Simulation summary

Within PBEsol, ZnAu5Pt6 (space group P-6m2) ((10-10) biaxial strain, ε = -1.6%) is found to have a calculated VBM–CBM gap of 0.0 eV. Within r²SCAN, MgNaPO3 (space group C2/c) (keeping the NaMgBO3 lattice) (remark: doubtful: the gap is so narrow that the bands may be crossed or inverted) is found to have a calculated VBM–CBM gap of 0.1 eV.